With MACE-MPA-0 (machine-learned potential), we obtain for Cu2GeO3 in Cc a min. optical phonon freq. at Γ (imag. as negative) of 49.33 1/cm.